{"compound": "otherwise hydrogen-terminated Si(110) surface", "system": "reaction SiH2Cl2(g) → SiHCl2* + H* (dissociative adsorption; SiHCl2 goes to the Ge atom and H to the Si atom) at two bonded surface atoms (bare Si and bare Ge), 1.25 nm² simulation cell", "method": "transition-state theory on HSE06-D3(BJ)//r²SCAN+rVV10 with a ωB97M-V cluster correction", "remark": "r2SCAN+rVV10 missed its lab check on barriers", "log₁₀ of the rate of crossing the barrier from the gas, per free site, in s⁻¹, at p = 1 Torr and T = 400 °C": 0.1, "log₁₀ of the rate of crossing the barrier from the gas, per free site, in s⁻¹, at p = 1 Torr and T = 600 °C": 0.3, "log₁₀ of the rate of crossing the barrier from the gas, per free site, in s⁻¹, at p = 1 Torr and T = 800 °C": 0.5, "log₁₀ of the rate of crossing the barrier from the gas, per free site, in s⁻¹, at p = 1 Torr and T = 1000 °C": 0.7, "log10 of the rate constant in s⁻¹ from the adsorbed state at 400 °C": 7.7, "log10 of the rate constant in s⁻¹ from the adsorbed state at 600 °C": 8.6}
{"compound": "low quartz (SiO2)", "system": "As atom occupying a Si lattice site neighboring a C atom occupying a Si lattice site, charge 0, spin 1/2, about C1 symmetry, nucleus: O with 1 Si at 1.62 Å and 1 As at 1.73 Å, 1.73 Å from the atom with the most spin, the lower in isotropic coupling's size of 2 such", "method": "r²SCAN on HSE06 geometries", "remark": "this charge is never the stable one; in a test radical the isotropic part was over 25% off the all-electron value", "¹⁷O A_iso [MHz]": -21.6, "anisotropic ¹⁷O hyperfine coupling constant b (A∥ = a + 2b) [MHz]": -6.93}
{"compound": "wurtzite GaN co-doped with Ca (12.5% of cation sites) and Si (12.5% of cation sites)", "system": "cell and ions relaxed to zero stress, single Ga36Ca6Si6N48 SQS cell", "method": "r²SCAN+rVV10", "remark": "not checked against measurements", "static dielectric constant in the c-plane, strain-clamped": 10.45, "static dielectric constant along c at fixed strain": 11.09}
{"compound": "gaseous [Y(NHMe)3]2", "method": "PBE0-D3(BJ)", "shortest center-to-ligand Y-N distance [Å]": 2.153, "maximum Y-N distance between the central atom and its ligands [Å]": 2.367, "IAO net atomic charge on the central yttrium atom [e]": 1.28, "q_Bader(Y), central atom [e]": 2.11, "d(M···M), M = central atom [Å]": 3.562}